{"compound": "organosilicate glass (SiCOH) with 25% of its bridges as Si-CH₂-Si (Si₃₂C₁₆O₄₈H₃₂ model)", "system": "reaction Si-C + NH3 → Si-NH2 + H-C of one molecule with one Si-C bond, at one 1.84 Å bond picked for a low product, with the attacked Si bonded to 3 O and 1 C, and the leaving C to 2 H and 2 Si at angles of 106°, 111° and 117° to the bond, with the molecule beside it, before it reacts", "method": "r²SCAN+rVV10", "remark": "the glass is a bond-switching model", "net atomic charge on the attacked Si (Bader) [e]": 3.15, "Bader effective charge of the departing C atom [e]": -1.43, "Bader charge on the N atom of the molecule [e]": -1.19, "net atomic charge of the transferred H from Bader analysis [e]": 0.40}
{"compound": "hydrogenated a-SiCN containing 21 atom % H (Si₄₆N₃₂C₂₆H₂₈ supercell)", "system": "reaction Si-H + NH3 → Si-NH2 + H2 of one molecule with one Si-H bond, at one 1.49 Å bond picked for a low product, with the attacked Si bonded to 1 H, 2 N and 1 C, and the leaving H to 1 Si, with the molecule beside it, before it reacts", "method": "r²SCAN+rVV10", "remark": "the glass is a bond-switching model", "net atomic charge on the attacked Si (Bader) [e]": 2.88, "Bader effective charge of the departing H atom [e]": -0.67, "Bader charge on the N atom of the molecule [e]": -1.20, "net atomic charge of the transferred H from Bader analysis [e]": 0.41}
{"compound": "carbon-doped oxide (SiCOH) with two CH3 for every three Si (amorphous Si₂₇C₁₈O₄₅H₅₄ model)", "system": "reaction Si-CH3 + HCl → Si-Cl + CH4 of one molecule with one Si-CH3 bond, transition-state geometry for breaking one typical 1.85 Å bond joining the target Si (neighbors: 3 O, 1 C) to the leaving C (neighbors: 3 H, 1 Si, angles to this bond 108°, 112° and 113°)", "method": "r²SCAN+rVV10", "remark": "the glass is a bond-switching model", "net atomic charge on the attacked Si (Bader) [e]": 3.19, "Bader effective charge of the departing C atom [e]": -0.55, "Bader charge on the Cl atom of the molecule [e]": -0.81, "net atomic charge of the transferred H from Bader analysis [e]": 0.12}
{"compound": "hydrogenated amorphous silicon carbide (SiC:H) with 42% H (modelled as Si40C44H60)", "system": "reaction Si-H + HCl → Si-Cl + H2 of one molecule with one Si-H bond, at one 1.49 Å bond picked for a low transition state, with the attacked Si bonded to 1 H and 3 C, and the leaving H to 1 Si, with the molecule beside it, before it reacts", "method": "r²SCAN+rVV10", "remark": "the glass is a bond-switching model", "net atomic charge on the attacked Si (Bader) [e]": 2.72, "Bader effective charge of the departing H atom [e]": -0.66, "Bader charge on the Cl atom of the molecule [e]": -0.40, "net atomic charge of the transferred H from Bader analysis [e]": 0.34}
{"compound": "hydrogenated a-SiCN containing 39 atom % H (Si₃₆N₂₂C₂₈H₅₄ supercell)", "system": "reaction Si-C + H2S → Si-SH + H-C of one molecule with one Si-C bond, at one 1.89 Å bond picked for a low transition state and for a low product, with the attacked Si bonded to 1 H, 1 N and 2 C, and the leaving C to 1 H and 3 Si at angles of 90°, 110° and 146° to the bond, before the molecule comes", "method": "r²SCAN+rVV10", "remark": "the glass is a bond-switching model", "net atomic charge on the attacked Si (Bader) [e]": 2.83, "Bader effective charge of the departing C atom [e]": -2.11}
{"compound": "amorphous SiO2", "system": "reaction Si-O + H2S → Si-SH + H-O of one molecule with one Si-O bond, at one 1.61 Å bond picked as typical, with the attacked Si bonded to 4 O, and the leaving O to 2 Si at an angle of 158° to the bond, at the transition state", "method": "r²SCAN+rVV10", "remark": "a learned potential made the glass", "net atomic charge on the attacked Si (Bader) [e]": 3.14, "Bader effective charge of the departing O atom [e]": -1.52, "Bader charge on the S atom of the molecule [e]": -0.56, "net atomic charge of the transferred H from Bader analysis [e]": 0.60}
{"compound": "amorphous Si₃₆O₇₅H₆ cell representing SiO₂ with one OH per six silicon atoms", "system": "reaction Si-O + NH3 → Si-NH2 + H-O of one molecule with one Si-O bond, pre-reaction complex at a representative 1.62 Å Si–O bond, attacked Si coordinated by 4 O, leaving O by 2 Si at 137° to that bond", "method": "r²SCAN+rVV10", "remark": "the glass is a bond-switching model", "net atomic charge on the attacked Si (Bader) [e]": 3.27, "Bader effective charge of the departing O atom [e]": -1.63, "Bader charge on the N atom of the molecule [e]": -1.21, "net atomic charge of the transferred H from Bader analysis [e]": 0.44}
{"compound": "amorphous SiOCN (hydrogen content 11 at.%, cell composition Si₄₀O₄₀N₁₈C₁₀H₁₄)", "system": "reaction Si-O + H2O → Si-OH + H-O of one molecule with one Si-O bond, at one 1.67 Å bond picked for a low product, with the attacked Si bonded to 3 O and 1 C, and the leaving O to 2 Si at an angle of 172° to the bond, in the product", "method": "r²SCAN+rVV10", "remark": "the glass is a bond-switching model", "net atomic charge on the attacked Si (Bader) [e]": 3.10, "Bader effective charge of the departing O atom [e]": -1.49, "Bader charge on the O atom of the molecule [e]": -1.49, "net atomic charge of the transferred H from Bader analysis [e]": 0.68}